r2SCAN meta-GGA predicts that ScPd9Zn2 (P4/mmm) has a density of states at the Fermi level of 0.96 per eV per atom.

r²SCAN+rVV10 predicts that Y4Cu3Bi8 (P-4m2) has a density of states at the Fermi level of 0.31 per eV per atom.

r2SCAN meta-GGA predicts that SrRh2Sb (R-3m) has a density of states at the Fermi level of 0.50 per eV per atom.

r2SCAN meta-GGA predicts that Mg8RuAg2 (C2/m) has a density of states at the Fermi level of 0.39 per eV per atom.

r2SCAN meta-GGA predicts that Sc3PtAu2 (P4/mmm) has a density of states at the Fermi level of 0.57 per eV per atom.

r2SCAN meta-GGA gives Y4N3 (I4/mmm) a density of states at the Fermi level of 0.29 per eV per atom.

r2SCAN meta-GGA predicts that Sc5Ag4Si6 (Immm) has a density of states at the Fermi level of 0.42 per eV per atom.

r2SCAN meta-GGA predicts that ytterbium diboride (YbB2) (P6/mmm) has a density of states at the Fermi level of 1.57 per eV per atom.

r2SCAN meta-GGA gives V12CrSi3 (Pmmm) a density of states at the Fermi level of 0.97 per eV per atom.

r2SCAN meta-GGA gives TaCo5Ga4 (P4/mmm) a density of states at the Fermi level of 0.33 per eV per atom.

r2SCAN meta-GGA predicts that Fe6CoGe (P4/mmm) has a density of states at the Fermi level of 0.56 per eV per atom.

r2SCAN meta-GGA predicts that La8Te (P-62m) has a density of states at the Fermi level of 1.34 per eV per atom.